formula	space group	theory	remark	result
Nd2Zr2O7	Fd-3m	r²SCAN	4f moments left out	magnetization M 0.0 μB/atom
tetragonal CmVO₄	I4₁/amd, tetragonal	r2SCAN+U	-	maximum atomic magnetic moment μ_max 6.44 μB; magnetisation μ_0M 0.00 T; ferromagnetic stabilization energy relative to the lowest competing magnetic order -11 meV per magnetic atom